Computed values

tetragonal Ga<sub>2</sub>In<sub>3</sub>As<sub>2</sub>Sb<sub>3</sub> in I-4m2, no. 119
functional: PBEsol
formation energy: -0.1 eV/atom

monoclinic SnGe<sub>2</sub>Se<sub>6</sub> in C2/c, no. 15
functional: r2SCAN
electron effective mass: 0.31 m0

monoclinic AlGa<sub>5</sub>InAs<sub>7</sub> in Cm, no. 8, selenium-for-arsenic substitution (site 7 of 7), 1/21 substitution
functional: PET-OMat-S+D3(BJ) (machine-learned potential)
ΔE<sub>sub</sub>: -0.2 eV

monoclinic ScYO<sub>4</sub> in Cm, no. 8, (0 1 0) surface plane, 3.5 Å thick film
functional: HISS
electron affinity χ: 1.5 eV

orthorhombic GaIn<sub>3</sub>Te<sub>4</sub> in Pmmm, no. 47, neutral missing tellurium atom (site 3 of 3), 32-site supercell
functional: LDA
mean density of states in a window of roughly ±0.4 eV centred on E<sub>F</sub>: 0.396 states/eV per atom

tetragonal GaPd<sub>2</sub>MgSr in I-4m2, no. 119
functional: PBEsol
B<sub>0</sub>: 73 GPa

tetragonal Cu<sub>2</sub>CaGeSe<sub>4</sub> in I-42m, no. 121, (1 0 0) surface plane, 9.1 Å thick film
functional: PET-MAD-S 1.6 (machine-learned potential)
surface energy per unit area: 0.7 J/m2

monoclinic Sn<sub>2</sub>AlNb<sub>5</sub> in C2/c, no. 15
functional: HISS
remark: doubtful: the cells may differ in a second way, such as a distortion that only some of them made, so their differences needn't come from the stated change
mean density of states in a window of roughly ±0.4 eV centred on E<sub>F</sub>: 0.415 states/eV per atom

orthorhombic Ni<sub>3</sub>V<sub>2</sub> in Cmcm, no. 63, (1 0 0) surface plane, 19.0 Å thick film
functional: r2SCAN
work function: 4.5 eV

tetragonal BiIn<sub>3</sub>Te<sub>4</sub> in I4/mmm, no. 139, neutral bismuth-on-indium antisite (site 2 of 2), 32-site supercell
functional: r2SCAN+SOC
mean density of states in a window of roughly ±0.4 eV centred on E<sub>F</sub>: 0.417 states/eV per atom

MnPt5 in Cmmm, (100) surface, 7.7 Å film
functional: LDA
mean density of states in a window of roughly ±0.2 eV centred on E<sub>F</sub>: 1.166 states/eV per atom
degree of spin polarisation around E<sub>F</sub>: 25.63 %
maximum local spin moment: 4.042 μB

monoclinic Hg<sub>2</sub>CdSTe<sub>2</sub> in Cm, no. 8
functional: WC
calculated HOMO-LUMO energy gap ΔE<sub>HL</sub>: 0.000 eV

monoclinic AsPN<sub>2</sub>F<sub>4</sub> in Cm, no. 8
functional: rVV10
volume: 14 Å³/atom

monoclinic Zn<sub>6</sub>S<sub>2</sub>SeTe<sub>3</sub> in Cm, no. 8, neutral missing zinc atom (site 6 of 6), 36-site supercell
functional: r2SCAN
average displacement of first-nearest-neighbor atoms away from the defect site: -0.134 Å
max. displacement of host atoms: 0.233 Å

tetragonal SrHfO3 in I4/mcm, Rb substituting for Sr, 1 in 8
functional: MACE-MPA-0 (machine-learned potential)
ΔE<sub>sub</sub>: 3.4 eV

monoclinic In<sub>5</sub>N<sub>2</sub>As<sub>3</sub> in Cm, no. 8
functional: r2SCAN+SOC
mean density of states in a window of roughly ±0.4 eV centred on E<sub>F</sub>: 0.039 states/eV per atom